Simulation summary

a fit to the RPA's screening (on r2SCAN's bands) run on beta-AgI (P63mc) finished: range-separation parameter = 1.19 Å⁻¹